Ba4SnPbO8 [Cmmm] by DFT (PBEsol) (remark: doubtful: it includes the strain energy of another functional's geometry) => energy of mixing from Ba2PbO4 and Ba2SnO4 in the I4/mmm structure 0.640 meV/atom